First-principles data

1. tetragonal Au4Sn2BiSb [No. 139]: r2SCAN Au–Sb nearest-neighbor distance 2.82 Å, Au–Bi nearest-neighbor distance 2.87 Å, Au–Sn nearest-neighbor distance 2.87 Å
2. triclinic C8H11Cl2N3O4 [No. 2]: r2SCAN+rVV10 H–N nearest-neighbor distance 1.02 Å, C–H nearest-neighbor distance 1.08 Å, C–O nearest-neighbor distance 1.25 Å, C–N nearest-neighbor distance 1.32 Å, C–Cl nearest-neighbor distance 1.78 Å
3. cubic Cs3SbS3 [No. 198]: r2SCAN+rVV10 Sb–S nearest-neighbor distance 2.43 Å, Cs–S nearest-neighbor distance 3.41 Å
4. triclinic CsPb2PdBr8 [No. 2]: r2SCAN+rVV10 Pd–Br nearest-neighbor distance 2.47 Å, Pb–Br nearest-neighbor distance 2.94 Å, Cs–Br nearest-neighbor distance 3.60 Å
5. orthorhombic CsAgZnSe2 [No. 67]: r2SCAN+rVV10 Ag–Se nearest-neighbor distance 2.48 Å, Zn–Se nearest-neighbor distance 2.49 Å, Cs–Se nearest-neighbor distance 3.69 Å
6. tetragonal CsGaF4 [No. 123]: r2SCAN Ga–F nearest-neighbor distance 1.83 Å, Cs–F nearest-neighbor distance 3.08 Å
7. tetragonal La2Ni3PdSb4 [No. 115]: r2SCAN Ni–Sb nearest-neighbor distance 2.52 Å, Pd–Sb nearest-neighbor distance 2.65 Å, La–Ni nearest-neighbor distance 3.35 Å
8. Ba2Ge3Si [Fmmm]: r2SCAN Ge–Si nearest-neighbor distance 2.42 Å, Ba–Ge nearest-neighbor distance 3.49 Å